Calculated properties

Within r²SCAN+rVV10//rev-vdW-DF2, CH₃N(C)CH₂C* + O* -> CH₃N(C)CHC* + OH* on Ni (111) (remark: not checked against measurements) is found to have an energy of reaction with all species adsorbed separately of -0.03 eV.

Zr on Y's site in cubic Y2O3 in Ia-3 (on the 8a site with 6 O neighbours at a mean 2.28 Å) was studied in HSE (remark: a lower state may be missing; this method missed its lab check on levels), where its emission bandwidth at 300 K for hole capture by a center of charge 0 equals 0.69 eV.